amorphous SiO2 with 4.1×10¹⁴ OH/cm², reaction O-H* + Hf(NEtMe)4 → O-Hf(NEtMe)3* + HNEtMe (Hf(NEtMe)4 = tetrakis(ethylmethylamido)hafnium) at a full inhibitor layer of bis(dimethylamino)dimethylsilane (bound by SiMe2(NMe2)2 + H* → SiC4H12N* + C2H7N; 2.1 per nm²), less one molecule per cell,, 1.45 nm² cell
functional: r2SCAN+rVV10
remark: one patch of a glass that a learned potential made; the reference layer relaxed to a lower form; the slab has a lower form
r‡(H–N) for the reacting atoms: 1.37 angstrom
r‡(Hf–O) for the reacting atoms: 2.96 angstrom
r‡(O–H) for the reacting atoms: 1.15 angstrom
r‡(Hf–N) for the reacting atoms: 2.12 angstrom